compound, system, functional, remark, result
"chlorinated monoclinic HfO2(-111), with 9.2 Cl per nm²", "top Hf atom (originally bonded to 4 O and 3 Cl) carrying 4 NH2 (the surface has 4 Cl fewer), 1.31 nm² cell", r²SCAN+rVV10, includes the strain of a crowded layer, "atomic charge of Hf from Bader analysis 2.57 e; total ligand charge from Bader analysis -2.39 e; Hf atom outward displacement 2.26 Å; shortest bond distance from the Hf atom to the surface 2.27 Å; CN of Hf to the surface (remaining bonds, excluding ligands) 1"
CH3CH2I on Mo(110) at an initial Cp coverage of 2.3 nm⁻², cell cross-section 1.75 nm^2, r²SCAN+rVV10//rev-vdW-DF2, the same calculation in rev-vdW-DF2 missed its lab check on clean surfaces, adsorption energy (negative values indicate binding) -1.43 eV
otherwise H-covered Si(110), "band of the antisymmetric Sn-Cl stretch of Cl bonded to Sn (2 modes per cell) at the reacting site after the step SnCl4(g) → SnCl3* + Cl* (at two bonded surface atoms (bare Si and bare Si)), 1.3 nm² cell", rev-vdW-DF2, the product may have lower forms, average length of the bonds undergoing the stretching vibration 2.364 Å
amorphous oxide of Ga and Zn in the atomic ratio 5:1, "O atom (bonded to 3 Ga; 3.64 Å from the defect) at an O vacancy holding two H (charge +2; as one H on metal and a hydroxyl; the missing O was bonded to 2 Ga and 1 Zn; nearest metals Ga at 1.8 Å, Ga at 2.1 Å, Zn at 2.5 Å, Ga at 2.9 Å and Ga at 3.1 Å)", LAK on r²SCAN geometries, such values missed their lab check; a learned potential made the glass, ¹⁷O quadrupole coupling C_Q (eQV_zz/h) 5.12 MHz